formula, space group, functional, remark, "E_mix (ref. ZnGeN2 and CdGeN2, both Pna21) [meV per atom]"
ZnCdGe2N4, Pc, vdW-DF-C09, doubtful: it includes the strain energy of another functional's geometry, 15.26